DFT results

AgCu3In4Te8 (R3m, no. 160); hybrid DFT (HSE06) (remark: doubtful: it includes the strain energy of another functional's geometry); energy of mixing from CuInTe2 and AgInTe2 in the R3m structure: 0.914 meV/atom